r²SCAN+rVV10 gives Cs2S2 (dicesium disulfide) (space group P4_12_12) a Cs 5p PDOS per atom integrated over occupied states of 6.0, a cesium 5p band centre (filled states only, valence band top at zero) of -8.46 eV, a S 3p PDOS per atom integrated over occupied states of 4.9 and a sulfur 3p band centre (filled states only, valence band top at zero) of -2.03 eV.

r²SCAN gives ScRu2In (space group P4/mmm) an In 5p PDOS per atom integrated over occupied states of 2.2 and an In 5p-band center vs. E_F (occupied states) of -2.92 eV.